Calculated properties

Compound	Case	Theory	Remark	Result
monoclinic HfO2	Si_{Hf}-Nb_{Hf} associate, net spin 1 μB at charge -2 and 2 μB at charge -3	DD-r2SCAN	may be a broken-symmetry spin state; the pair isn't bound at some charges; the host also self-traps holes; such values missed their lab check	PL FWHM (0 K, hole capture, initial charge -3) 0.60 eV
OH-terminated amorphous SiO2 (4.1 OH nm⁻²)	band of the Si-O stretch of OH bonded to Si (mixed with the Si-O stretch of O bonded to Ru and Si; the highest in wavenumber of 3 such; one mode per cell) at the reacting site after the step O-H* + O-Ru(C5H5)* → (O)2Ru* + CpH (earlier: RuCp2 binds at O-H and loses Cp as CpH), 1.5 nm² cell	PBEsol	such values missed their lab check in r2SCAN+rVV10; one small patch, and a learned potential made the glass; the product may have lower forms	harmonic frequency ω 1016 cm^-1